{"formula": "the reaction cyclo[C(CH(CH3)2)CH(O)CHC(CH3)CHCH]* + O* → cyclo[C(CH(CH3)2)CH(O)CHC(CH2)CHCH]* + OH* on Ru(0001)", "xc": "r2SCAN+rVV10//rev-vdW-DF2", "remark": "the same calculation in rev-vdW-DF2 missed its lab check", "energy barrier measured from the isolated adsorbed reactants [eV]": 1.38}
{"formula": "the reaction MoOCl4* + B* → MoOCl3* + BCl* on Mo(321)", "xc": "optB88-vdW//rev-vdW-DF2", "remark": "the same calculation in rev-vdW-DF2 missed its lab check; a much lower path may exist; only an estimate, as no saddle converged; further bonds break past the saddle", "energy barrier measured from the isolated adsorbed reactants [eV]": 1.66}